Calculated properties

[r2SCAN] indium zinc oxide (amorphous, 5 In per 1 Zn), O atom (bonded to 2 In and 1 Zn at 2.07 to 2.10 Å), undefected host, quenched structure no. 3 (remark: such values missed their lab check; a learned potential made the glass): ¹⁷O C_Q = -4.12 MHz, quadrupolar asymmetry parameter ηQ = 0.84